Calculated properties

r2SCAN predicts that Ga2InN3 (R3) (+1.6% uniaxial strain along [0001]) has a volume of 12.9 Å³/atom. Experiment gives Fe (Im-3m) a Debye temperature of 470 K (α (bcc), ferromagnetic). rev-vdW-DF2 gives bcc Fe (Im3̄m) an elastic Debye temperature θD of 504.1 K. Measurements on CaF2 (Fm-3m) find a size of the birefringence of 0.0025 (evaporated film, from columnar microstructure, optic axis normal to film). Measurements on unstrained CaF2 (fluorite, Fm-3m) find an electronic permittivity of 2.045. Measurements on unstrained CaF2 (fluorspar, Fm-3m) find a refractive index of 1.434 (at 589 nm). LDA gives CaF2 (P42/mnm) (+3.6% biaxial strain in the (001) plane) a minimum optical phonon frequency ω_min at the Γ point (imaginary modes negative) of 76.30 cm⁻¹, a one-third of the trace of the high-frequency dielectric tensor of 2.137, a zero-frequency electronic refractive index (directional average) of 1.462 and an optical birefringence (extraordinary minus ordinary) of 0.031. RPBE gives VPtNi (Imm2) a theoretical energy band gap of 0.00 eV.